{"formula": "B6N5P", "sg": "R32", "xc": "DFT (LDA)", "remark": "doubtful: it includes the strain energy of another functional's geometry", "formation energy [eV per atom]": -1.04}
{"formula": "PbSi3Ge4", "sg": "P-4m2", "xc": "DFT-PBEsol", "formation energy [eV per atom]": 0.13}
{"formula": "HfZrAl", "sg": "Ima2", "xc": "PET-OMAD-S (machine-learned potential)", "formation energy [eV per atom]": -0.28}
{"formula": "W3CrO12", "sg": "Pmm2", "xc": "DFT-PBE", "remark": "doubtful: it includes the strain energy of another functional's geometry", "formation energy [eV per atom]": -1.90}
{"formula": "Sb2RuFeO6", "sg": "Pmm2", "xc": "DFT-PBEsol", "remark": "doubtful", "formation energy [eV per atom]": -1.02}
{"formula": "Co4PtNi2Al", "sg": "R-3m", "xc": "PET-OMat-S (machine-learned potential)", "formation energy [eV per atom]": -0.05}
{"formula": "HfTi", "sg": "C2", "xc": "MACE-MPA-0 (machine-learned potential)", "formation energy [eV per atom]": 0.04}
{"formula": "AsCuS2", "sg": "P3m1", "xc": "PET-OMAD-S (machine-learned potential)", "formation energy [eV per atom]": -0.17}
{"formula": "RbGe2AsBr2", "sg": "P-6m2", "xc": "PET-OMat-S (machine-learned potential)", "formation energy [eV per atom]": -0.61}
{"formula": "TiZr2O6", "sg": "Immm", "xc": "DFT-r2SCAN", "formation energy [eV per atom]": -3.44}
{"formula": "Ge2Sc2Te5", "sg": "Cm", "xc": "SevenNet-0 (machine-learned potential)", "formation energy [eV per atom]": -0.70}
{"formula": "InGaAl2N4", "sg": "Pm", "xc": "MACE-MPA-0 (machine-learned potential)", "formation energy [eV per atom]": -0.80}
{"formula": "WReS4", "sg": "P-6m2", "xc": "PBE+D3(BJ)", "formation energy [eV per atom]": -0.65}
{"formula": "NiTi2", "sg": "Fm-3m", "xc": "DFT-PBE", "formation energy [eV per atom]": 0.04, "observed": "NiTi2 (Fd-3m): formation enthalpy = -20 kcal/mol (298 K)"}
{"formula": "MgZnO2", "sg": "R3m", "xc": "WC", "remark": "doubtful: it includes the strain energy of another functional's geometry", "formation energy [eV per atom]": -2.06}
{"formula": "Cd6B2C3O3", "sg": "Pmm2", "xc": "MACE-MPA-0 (machine-learned potential)", "formation energy [eV per atom]": 0.01}
{"formula": "K2BiNbO6", "sg": "Fm-3m", "xc": "DFT-PBE", "formation energy [eV per atom]": -1.79}
{"formula": "In2Ga3N5", "sg": "R3m", "xc": "DFT (LDA)", "remark": "doubtful: it includes the strain energy of another functional's geometry", "formation energy [eV per atom]": -0.64}
{"formula": "PdCd2Al", "sg": "Pm", "xc": "DFT-PBE", "remark": "doubtful: it includes the strain energy of another functional's geometry", "formation energy [eV per atom]": -0.26}
{"formula": "MgCdZn4S6", "sg": "R3m", "xc": "MACE-MPA-0 (machine-learned potential)", "formation energy [eV per atom]": -0.87}
{"formula": "HfZrVSe6", "sg": "P3m1", "xc": "DFT (LDA)", "remark": "doubtful: it includes the strain energy of another functional's geometry", "formation energy [eV per atom]": -1.08}
{"formula": "HgZn3S2Te2", "sg": "P3m1", "xc": "PET-OMat-S (machine-learned potential)", "formation energy [eV per atom]": -0.44}
{"formula": "Ni2Cu3Co3", "sg": "P-6m2", "xc": "DFT-PBE", "formation energy [eV per atom]": 0.34}
{"formula": "AuBiSSe", "sg": "R3m", "xc": "DFT-PBE", "formation energy [eV per atom]": -0.08}
{"formula": "SnSiC2", "sg": "R3m", "xc": "DFT-r2SCAN", "remark": "doubtful: it includes the strain energy of another functional's geometry", "formation energy [eV per atom]": 0.34}
{"formula": "RbPt2S3", "sg": "R-3m", "xc": "DFT-PBEsol", "formation energy [eV per atom]": -0.72}
{"formula": "PbMgSeTe", "sg": "R3m", "xc": "MACE-MPA-0 (machine-learned potential)", "formation energy [eV per atom]": -0.74}
{"formula": "HfMoSi", "sg": "F-43m", "xc": "PET-OMat-S (machine-learned potential)", "formation energy [eV per atom]": 0.38}
{"formula": "PdCoGeSi", "sg": "Pmn21", "xc": "DFT-PBE", "formation energy [eV per atom]": -0.38}
{"formula": "Mg2Hg4S3Te3", "sg": "P3m1", "xc": "PET-MAD-S 1.6 (machine-learned potential)", "formation energy [eV per atom]": -0.61}
{"formula": "Zn2Ag2AlAs", "sg": "P4mm", "xc": "DFT-PBE", "remark": "doubtful: it includes the strain energy of another functional's geometry", "formation energy [eV per atom]": 0.10}
{"formula": "CdMn5S6", "sg": "C2/m", "xc": "DFT (LDA)", "remark": "not the ground state; doubtful: it includes the strain energy of another functional's geometry", "formation energy [eV per atom]": -0.25}